Simulation summary

the Ir-on-Ir(211) thermal ALD recipe with the dosing order (MeCp)Ir(1,5-COD) → NH3 (doses: 10 Pa for 2 s then 100 Pa for 10 s, with 5 s purges, cod: 1,5-cyclooctadiene) was studied in a mean-field microkinetic model on rev-vdW-DF2 (worse than guessing on published processes) (remark: this model missed its lab check; every site acts as a step edge in the model; the precursor already loosens a ligand as it lands; the model has no sink for the precursor's carbon, so any that stays limits growth; no growth of Ir, with solid C favoured; that may be false, as this functional puts deposition too far uphill), where its net growth per cycle of iridium at a deposition temperature of 100 °C equals 0.00 atoms/nm², its net growth per cycle of iridium at a deposition temperature of 200 °C equals 0.00 atoms/nm² and its net growth per cycle of iridium at a deposition temperature of 300 °C equals 0.00 atoms/nm².